Calculated properties

1. Li6UO6 [R-3m], Cl substituting for O, 1 in 24: rVV10+U total magnetic moment per cell 1 Bohr magnetons, maximum spin magnetic moment on a single atom 0.840 Bohr magnetons
2. Ba2 O6 Sn1 Ti1 [Amm2], neutral copper at an interstitial site (Cu_i), 30-atom cell: GGA-PBEsol (remark: doubtful) total magnetic moment per cell 0.250 Bohr magnetons, maximum spin magnetic moment on a single atom 0.065 Bohr magnetons
3. TaMo3Se6Te2 [P3m1], Sc substituting for Mo (site 2 of 3), 1 in 9: r²SCAN+rVV10 (remark: doubtful) total magnetic moment per cell 2.02 Bohr magnetons
4. SrN6 [Fddd], S substituting for N (3-fold site), 1 in 36: r²SCAN+D4 total magnetic moment per cell 1 Bohr magnetons, maximum spin magnetic moment on a single atom 0.160 Bohr magnetons
5. hexagonal ZnSe, substitutional bismuth on the selenium site (Bi_Se), 1 in 18: SCAN+rVV10 (remark: doubtful) total magnetic moment per cell 0.000 Bohr magnetons, maximum spin magnetic moment on a single atom 0.000 Bohr magnetons
6. hexagonal Y2O3 [P-3m1], substitutional sodium on the yttrium site (Na_Y), 1 in 18: r²SCAN total magnetic moment per cell 1.949 Bohr magnetons, maximum spin magnetic moment on a single atom 0.144 Bohr magnetons
7. beta-SeO2 [Pmc21], substitutional iridium on the selenium site (Ir_Se) (site 2 of 2), 1 in 8: r²SCAN+rVV10 total magnetic moment per cell 1 Bohr magnetons, maximum spin magnetic moment on a single atom 0.361 Bohr magnetons
8. Cd2 O5 U1 [C2/c], substitutional nitrogen on the oxygen site (N_O) (site 2 of 3), 1 in 20: PBEsol+U total magnetic moment per cell 1 Bohr magnetons, maximum spin magnetic moment on a single atom 0.569 Bohr magnetons
9. Mn1 Ta1 Te2, neutral tellurium on the manganese site (Te_Mn) in a sheet, 32-atom cell: HSE (remark: doubtful: the k-mesh, or the interpolation on it, may be too coarse) total magnetic moment per cell 15.04 Bohr magnetons
10. monoclinic NiWO4, substitutional bismuth on the nickel site (Bi_Ni), 1 in 4: r²SCAN+rVV10 (remark: not the ground state) total magnetic moment per cell 5 Bohr magnetons, maximum spin magnetic moment on a single atom 1.607 Bohr magnetons
11. Al3 As3 B5 P5 [P3m1], substitutional titanium on the aluminum site (Ti_Al) (site 2 of 3), 1 in 9: r²SCAN (remark: doubtful: the moment doesn't fit the electron count, so bands are partly filled on this k-mesh) total magnetic moment per cell 1.24 Bohr magnetons, maximum spin magnetic moment on a single atom 0.566 Bohr magnetons
12. O2 Si1 [C2/c], substitutional rhenium on the silicon site (Re_Si) (site 1 of 2), 1 in 18: r²SCAN+rVV10 total magnetic moment per cell 1 Bohr magnetons, maximum spin magnetic moment on a single atom 0.517 Bohr magnetons
13. Cs2 Pb1 S4 Zn2 [C2/m], substitutional antimony on the sulfur site (Sb_S) (3-fold site), 1 in 12: r²SCAN+rVV10 total magnetic moment per cell 1 Bohr magnetons, maximum spin magnetic moment on a single atom 0.162 Bohr magnetons
14. Ag2 Ba2 F2 Se1 Te1 [P4mm], neutral hydrogen at an interstitial site (H_i), 32-atom cell: LDA total magnetic moment per cell 1 Bohr magnetons, maximum spin magnetic moment on a single atom 0.119 Bohr magnetons
15. Bi4Si3O12 [I-43d], V substituting for Si, 1 in 6: r²SCAN total magnetic moment per cell 1 Bohr magnetons, maximum spin magnetic moment on a single atom 0.754 Bohr magnetons
16. Cl4 Cs2 Pt1 [P4/mmm], substitutional copper on the platinum site (Cu_Pt), 1 in 4: r²SCAN+D3(BJ)-ATM total magnetic moment per cell 1 Bohr magnetons, maximum spin magnetic moment on a single atom 0.554 Bohr magnetons
17. Au2 Cs3 K1 P2 [Pm], neutral fluorine at an interstitial site (F_i), 32-atom cell: r²SCAN total magnetic moment per cell 0.984 Bohr magnetons, maximum spin magnetic moment on a single atom 0.226 Bohr magnetons
18. CaCr2Se4 [P2/m], neutral Se vacancy (3-fold site), 28-atom cell: r²SCAN total magnetic moment per cell 26 Bohr magnetons, maximum spin magnetic moment on a single atom 3.513 Bohr magnetons
19. B3Si [Imma], Be substituting for B (site 1 of 4), 1 in 48: r²SCAN+D3(BJ) (remark: doubtful: the cell isn't fully relaxed) total magnetic moment per cell 0.996 Bohr magnetons, maximum spin magnetic moment on a single atom 0.089 Bohr magnetons
20. Al2 Fe3 Si3 [P-1], substitutional palladium on the iron site (Pd_Fe) (8-fold site), 1 in 12: r²SCAN total magnetic moment per cell 2 Bohr magnetons, maximum spin magnetic moment on a single atom 0.958 Bohr magnetons
21. cubic spinel CuRh2O4, substitutional fluorine on the oxygen site (F_O), 1 in 16: r²SCAN total magnetic moment per cell 2.99 Bohr magnetons, maximum spin magnetic moment on a single atom 0.390 Bohr magnetons
22. Cd3Zn2S2Te3 [Cm], neutral H interstitial, 30-atom cell: Hartree-Fock (remark: doubtful: the run may have ended in a false, metastable or unconverged electronic or spin state) total magnetic moment per cell 0.500 Bohr magnetons, maximum spin magnetic moment on a single atom 0.142 Bohr magnetons
23. wolframite-type ScNbO4 [P2/c], Ag substituting for Sc, 1 in 4: r²SCAN total magnetic moment per cell 2 Bohr magnetons, maximum spin magnetic moment on a single atom 0.794 Bohr magnetons
24. Al1 O4 P1 [Cmcm], substitutional tin on the phosphorus site (Sn_P), 1 in 8: PBEsol+SOC total magnetic moment per cell 1 Bohr magnetons, maximum spin magnetic moment on a single atom 0.262 Bohr magnetons, largest single-atom μ_orb (magnitude) 0.001 Bohr magnetons